Q: What does r²SCAN+rVV10 give for RuO4 adsorbed on amorphous Al2O3 with 7.2 F per nm² (coverage 0.90 per nm², intact) (remark: one small patch, and a learned potential made the glass; the surface is metastable, as it has a lower form)?
A: The shortest bond from adsorbate O to surface Al is 1.98 Å and the largest change in Ru-O bond length on adsorption is 0.048 Å.

Task: estimate the rev-vdW-DF2 result for CH$_3$O on the Al/Co-terminated (110) surface of CoAl.
Answer: shortest bond from adsorbate O to surface Al 1.85 Å, shortest bond from adsorbate O to surface Co 2.04 Å, C-H bond length within the adsorbate 1.10 Å and C-O bond length within the adsorbate 1.44 Å

Q: What does rev-vdW-DF2 give for surface-bound PO on aluminum-terminated Al$_3$Ta(110)?
A: The shortest bond from adsorbate O to surface Al is 1.78 Å, the shortest bond from adsorbate P to surface Al is 2.35 Å, the shortest bond from adsorbate P to surface Ta is 2.63 Å and the O-P bond length within the adsorbate is 1.67 Å.